Formula; Case; Theory; Remark; Log10 of the rate constant of the reaction from the adsorbed state in s⁻¹ (250 °C)
amorphous HfO₂ with 6.7×10¹⁴ OH/cm²; "reaction Hf(NO3)4 → Hf(NO3)3* + NO3* at a full inhibitor layer of acetic acid (bound by AcOH + OH* → C2H3O2* + H2O; 6.7 per nm²), less one molecule per cell,, 1.19 nm² supercell, gas pressure 10 Pa"; transition-state theory on optB88-vdW//r2SCAN+rVV10; "not checked against measurements; an unconfirmed saddle; one patch of a glass that a learned potential made; with estimated vibrations"; -3.9